{"compound": "FePt3", "space_group": "I4/mmm", "system": "(100) surface, 5.8 Å film", "method": "MACE-MPA-0 (machine-learned potential)", "surface energy per unit area [J/m2]": 2.07}
{"compound": "CsHgFCl2", "space_group": "P21/m", "system": "(010) surface, 4.5 Å film", "method": "MS-B86bl", "remark": "doubtful: it includes the strain energy of another functional's geometry", "surface energy per unit area [J/m2]": -0.02}
{"compound": "michenerite (BiPdTe)", "system": "(001) face, film 13.3 angstroms in thickness", "method": "r²SCAN", "surface energy per unit area [J/m2]": 0.45}
{"compound": "AgMg3Ca2", "space_group": "P6_3/mmc, no. 194", "system": "(10-10) face, film 10.5 angstroms in thickness", "method": "PET-OMat-S (machine-learned potential)", "surface energy per unit area [J/m2]": 0.60}
{"compound": "Pt3NbTi2", "space_group": "Imma, no. 74", "system": "(001) face, film 17.7 angstroms in thickness", "method": "PBEsol", "surface energy per unit area [J/m2]": 2.60}
{"compound": "GaAl5", "space_group": "P-6m2", "system": "(11-20) surface, 8.5 Å film", "method": "HISS+SOC", "remark": "doubtful: it includes the strain energy of another functional's geometry", "surface energy per unit area [J/m2]": 0.87}
{"compound": "Ba2Cu3O5", "space_group": "Immm", "system": "(010) surface, 7.9 Å film", "method": "LDA", "remark": "doubtful: it includes the strain energy of another functional's geometry", "surface energy per unit area [J/m2]": 1.16}
{"compound": "BaMgAuZn", "space_group": "R3m", "system": "(11-20) surface, 9.4 Å film", "method": "LDA", "remark": "doubtful: it includes the strain energy of another functional's geometry", "surface energy per unit area [J/m2]": 0.78}
{"compound": "Ti2NbHfC4", "space_group": "Cm, no. 8", "system": "(010) face, film 7.8 angstroms in thickness", "method": "GAM", "remark": "doubtful: it includes the strain energy of another functional's geometry", "surface energy per unit area [J/m2]": 3.10}
{"compound": "GaAl2B2N5", "space_group": "Imm2", "system": "(010) surface, 7.1 Å film", "method": "LDA", "remark": "doubtful: it includes the strain energy of another functional's geometry", "surface energy per unit area [J/m2]": 3.08}
{"compound": "ordered TaW4.5Mo0.5", "space_group": "P-3m1, no. 164", "system": "(10-10) face, film 3.9 angstroms in thickness", "method": "r2SCAN+D3(BJ)-ATM", "surface energy per unit area [J/m2]": 3.79}
{"compound": "AgInSeTe", "space_group": "R3m", "system": "(11-20) surface, 4.4 Å film", "method": "MACE-MPA-0 (machine-learned potential)", "surface energy per unit area [J/m2]": 0.14}